| formula | functional | remark | result |
|---|---|---|---|
| a single Ir adatom at a B step (with a triangular microfacet), with Ta in every second site of its edge, of Ir(111) | transition-state theory on RPBE with r²SCAN+rVV10's prefactor | the same calculation in r2SCAN+rVV10 missed its lab check on barriers; the added element's arrangement is assumed; the prefactor is assumed, and may be tenfold off | step-edge exchange rate per path for adatom descent at 25 °C 1300 s⁻¹; step-edge exchange rate per path for adatom descent at 100 °C 97000 s⁻¹; step-edge exchange rate per path for adatom descent at 250 °C 1.3e+07 s⁻¹; step-edge exchange rate per path for adatom descent at 400 °C 2e+08 s⁻¹ |
| isolated Mo adatom at an W-alloyed close-packed step edge on Mo(110) (W in alternate edge sites) | transition-state theory on RPBE with r²SCAN+rVV10's prefactor | the same calculation in r2SCAN+rVV10 missed its lab check on barriers; the added element's arrangement is assumed; the prefactor is assumed, and may be tenfold off | step-edge exchange rate per path for adatom descent at 25 °C 0.090 s⁻¹; step-edge exchange rate per path for adatom descent at 100 °C 44 s⁻¹; step-edge exchange rate per path for adatom descent at 250 °C 50000 s⁻¹; step-edge exchange rate per path for adatom descent at 400 °C 2.5e+06 s⁻¹ |
| a single Rh adatom at a B step (with a triangular microfacet), with Ta in every second site of its edge, of Rh(111) | transition-state theory on PBEsol | the same calculation in r2SCAN+rVV10 missed its lab check on barriers; the added element's arrangement is assumed; the prefactor is assumed, and may be tenfold off | step-edge exchange rate per path for adatom descent at 25 °C 2.8e+09 s⁻¹; step-edge exchange rate per path for adatom descent at 100 °C 1.1e+10 s⁻¹; step-edge exchange rate per path for adatom descent at 250 °C 5.1e+10 s⁻¹ |
| isolated Cu adatom at an Mg-alloyed B-type step edge on Cu(111) (Mg in alternate edge sites) | transition-state theory on PBEsol with r²SCAN+rVV10's prefactor | the same calculation in r2SCAN+rVV10 missed its lab check on barriers; the adatom is metastable, as it's lower once it enters or rearranges the surface; the added element's arrangement is assumed; the prefactor is assumed, and may be tenfold off | step-edge exchange rate per path for adatom descent at 25 °C 3e+09 s⁻¹; step-edge exchange rate per path for adatom descent at 100 °C 1.1e+10 s⁻¹; step-edge exchange rate per path for adatom descent at 250 °C 5e+10 s⁻¹ |
| a single Cu adatom at a close-packed step of Al(100) | transition-state theory on PBEsol with r²SCAN+rVV10's prefactor | the same calculation in r2SCAN+rVV10 missed its lab check on barriers; the prefactor is assumed, and may be tenfold off | step-edge exchange rate per path for adatom descent at 25 °C 1200 s⁻¹; step-edge exchange rate per path for adatom descent at 100 °C 100000 s⁻¹; step-edge exchange rate per path for adatom descent at 250 °C 1.6e+07 s⁻¹; step-edge exchange rate per path for adatom descent at 400 °C 2.6e+08 s⁻¹ |
| Ru monomer at a triangular-microfacet B step of Ru(0001) with every third edge atom replaced by Al | transition-state theory on PBEsol | the same calculation in r2SCAN+rVV10 missed its lab check on barriers; functionals disagree on its spin; the added element's arrangement is assumed; the prefactor is assumed, and may be tenfold off | step-edge exchange rate per path for adatom descent at 25 °C 4e+08 s⁻¹; step-edge exchange rate per path for adatom descent at 100 °C 2.5e+09 s⁻¹; step-edge exchange rate per path for adatom descent at 250 °C 2e+10 s⁻¹; step-edge exchange rate per path for adatom descent at 400 °C 6.2e+10 s⁻¹ |
| a single W adatom at a B step (with a triangular microfacet) of Pt(111) | transition-state theory on RPBE with PBEsol's prefactor | the same calculation in r2SCAN+rVV10 missed its lab check on barriers; the adatom is metastable, as it's lower once it enters or rearranges the surface; the program warned about an electronic state; the prefactor is assumed, and may be tenfold off | step-edge exchange rate per path for adatom descent at 25 °C 3.2e+08 s⁻¹; step-edge exchange rate per path for adatom descent at 100 °C 2.2e+09 s⁻¹; step-edge exchange rate per path for adatom descent at 250 °C 1.9e+10 s⁻¹; step-edge exchange rate per path for adatom descent at 400 °C 6.3e+10 s⁻¹ |
| Ir/W(110), single adatom at a close-packed step | transition-state theory on r²SCAN+rVV10 | this method missed its lab check on barriers; the program warned about an electronic state; the slab's magnetism may be an artefact; the prefactor is assumed, and may be tenfold off | step-edge exchange rate per path for adatom descent at 25 °C 4.4e-14 s⁻¹; step-edge exchange rate per path for adatom descent at 100 °C 5.4e-09 s⁻¹; step-edge exchange rate per path for adatom descent at 250 °C 0.0034 s⁻¹; step-edge exchange rate per path for adatom descent at 400 °C 5.6 s⁻¹ |